DFT results

Calculations on the (10-10) surface of Sc2InN3 [P-3m1] (11.3 Å film) with r2SCAN meta-GGA yield an ionisation energy of 3.77 eV. With DFT (PBE), we obtain for La substituting for Sr in a sheet of Sr2CuO2I2 (25% La) a vacuum work function of 4.54 eV.